Within r2SCAN + harmonic transition-state theory, an O-vacancy defect near the GeO2/Ge(001) interface, structure 2 (1.5 Å into the Ge from interface 1, total charge 0, reaction: Ge-Ge + H2O → Ge-OH + H-Ge) (remark: one path at one site in one model; the products have a lower arrangement; only H's modes are counted; no tunnelling; not checked against measurements) is found to have a hydrogen/deuterium rate ratio of the back reaction at 125 °C of 2.1 and a hydrogen/deuterium rate ratio of the back reaction at 400 °C of 1.7.

Within r2SCAN + harmonic transition-state theory, a Si dangling bond (backed by three C) near the interface of nitrided SiO2 on the polar faces of 4H-SiC (0.7 Å into the 4H-SiC from interface 1, the Si face, (0001), of 4H-SiC against nitrided SiO2, total charge +1, reaction: Si-H → bare Si + H on a nearby anion) (remark: one path at one site in one model; only H's modes are counted; no tunnelling; the same calculation in HSE06 missed its lab check) is found to have a hydrogen/deuterium rate ratio of the back reaction at 125 °C of 5.0 and a hydrogen/deuterium rate ratio of the back reaction at 400 °C of 2.6.

Within r2SCAN + harmonic transition-state theory, three-coordinated Ge defect (2 × Ge, 1 × O neighbors) near the interface of Ge(001) with HfO2 (0.4 Å into the Ge from interface 2, the lower (001) face of Ge against HfO2, total charge 0, reaction: Ge-H + H′2 → Ge-H′ + HH′) (remark: one path at one site in one model; an end point may not be fully relaxed; more than one step, with one saddle converged; only H's modes are counted; no tunnelling; not checked against measurements) is found to have a hydrogen/deuterium rate ratio of the back reaction at 125 °C of 2.5 and a hydrogen/deuterium rate ratio of the back reaction at 400 °C of 2.2.

a normal Si-Si bond close to the Si(001)/SiO2 interface in model 2 (1.9 Å into the Si from interface 1, total charge 0, reaction: Si-Si + HF → Si-F + H-Si) was studied in r2SCAN + harmonic transition-state theory (remark: one path at one site in one model; an end point may not be fully relaxed; only H's modes are counted; no tunnelling; not checked against measurements), where its hydrogen/deuterium rate ratio of the back reaction at 125 °C equals 2.2 and its hydrogen/deuterium rate ratio of the back reaction at 400 °C equals 1.7.

Within r2SCAN + harmonic transition-state theory, a Ga dangling bond (backed by two As and one O) near the interface of Al2O3 on cation-terminated In0.5Ga0.5As(001) (0.5 Å into the In0.5Ga0.5As from interface 1, the upper cation-terminated (001) face of In0.5Ga0.5As against Al2O3, total charge 0, reaction: Ga-H + H2O → Ga-OH + H2) (remark: one path at one site in one model; the products have a lower arrangement; only H's modes are counted, with one too many at the saddle; no tunnelling; not checked against measurements) is found to have a hydrogen/deuterium rate ratio of the back reaction at 125 °C of 0.9 and a hydrogen/deuterium rate ratio of the back reaction at 400 °C of 1.0.

three-coordinated Si defect (2 × Si, 1 × O neighbors) near the interface of Si(001) with HfSiO4 (0.6 Å into the Si from interface 2, the lower (001) face of Si against HfSiO4, total charge +1, reaction: Si-H → bare Si + H in a nearby bond) was studied in r2SCAN + harmonic transition-state theory (remark: one path at one site in one model; the products have a lower arrangement; only H's modes are counted; no tunnelling; the same calculation in HSE06 missed its lab check), where its hydrogen/deuterium rate ratio of the back reaction at 125 °C equals 1.7 and its hydrogen/deuterium rate ratio of the back reaction at 400 °C equals 1.5.

an N vacancy near the interface of SiO2 on the polar faces of GaN (0.7 Å into the GaN from interface 2, the N face, (000-1), of GaN against SiO2, total charge +1, reaction: among the atoms of the N vacancy + H2, a step that breaks Ga-H and Si-H and forms Ga-H and Si-H) was studied in r2SCAN + harmonic transition-state theory (remark: one path at one site in one model; a more direct path may be much lower; the products have a lower arrangement; only H's modes are counted, with one too many at the saddle; no tunnelling; not checked against measurements), where its hydrogen/deuterium rate ratio of the back reaction at 125 °C equals 1.1 and its hydrogen/deuterium rate ratio of the back reaction at 400 °C equals 1.0.